| crystal | method | n-type Schottky barrier height [eV] | measured |
|---|---|---|---|
| Pt(111) coating on brookite-structured TiO$_2$(110) | r²SCAN+rVV10 with HSE06 band edges | 0.972 | Pt on TiO2 (rutile): Schottky barrier for electrons = 0 eV (n-type, in hydrogen atmosphere) |